r2SCAN gives rhombohedral CuFeIr2 (space group R-3m) a C11 of 451 GPa, a C12 of 151 GPa, a C13 of 151 GPa, a C33 of 431 GPa, a C44 of 87.1 GPa and a C14 of 28.8 GPa. r²SCAN+rVV10 predicts that triclinic C13H17NO4 (space group P-1) has a number of 2p electrons per nitrogen atom in filled states of 3.8 and a N 2p-band center vs. VBM (occupied states) of -4.92 eV. r2SCAN gives rhombohedral Bi6O12Pb (space group R-3) a number of 6p electrons per bismuth atom in filled states of 1.3, a mean energy of the filled bismuth 6p states measured from the Fermi level of -3.94 eV, a number of 2p electrons per oxygen atom in filled states of 5.0 and a mean energy of the filled oxygen 2p states measured from the Fermi level of -2.70 eV. r²SCAN+rVV10 predicts that Ba4BiAs2 (space group I-42d) has a Fermi-level density of states g(E_F) in the presence of SOC of 0.83 per eV per atom. r²SCAN+rVV10 gives tetragonal AuGa5Te8 (space group P-42m) a cell volume per atom of 30.4 Å³/atom. r2SCAN predicts that orthorhombic Al6Ni6Ti (space group Immm) has a bulk modulus B of 161 GPa. r2SCAN gives orthorhombic Ba2F2GeS3 (space group Pnma) a hull distance of 0.0 meV/atom, an E_coh per atom of 4.77 eV per atom and a ρ of 4.34 g/cm3. r2SCAN predicts that Nb2VIn (space group P4/mmm) has a V quadrupolar coupling magnitude of 5.82 MHz, a highest ν_NQR(V) of 1.25 MHz, a principal EFG component V_zz at the In site of -3.11 ×10²¹ V/m², an In-site field-gradient asymmetry parameter of 0.00, an In quadrupolar coupling magnitude of 58.0 MHz and a highest ν_NQR(In) of 9.67 MHz. r2SCAN predicts that recoil-free γ-ray resonance absorption by iridium-193 in cubic BiIrSc (space group F-43m) has an Ir isomer shift relative to Ir metal of 0.32 mm/s and an Ir Mössbauer ΔE_Q of 0.00 mm/s. r2SCAN gives Sc3Zr3IrTe2 (space group P-62m) a μ_Sc of 0.07 Bohr magnetons, a μ_Zr of 0.04 Bohr magnetons and a μ_Ir of 0.04 Bohr magnetons. r2SCAN predicts that HfFe6Ge4Si2 (space group P6/mmm) has a cell volume per atom of 13.3 Å³/atom. r²SCAN+U predicts that monoclinic Fe4KO12P3 (space group P2_1/c) has a distance between the nearest phosphorus and oxygen atoms of 1.51 Å, a distance between the nearest iron and oxygen atoms of 1.99 Å and a distance between the nearest potassium and oxygen atoms of 2.75 Å.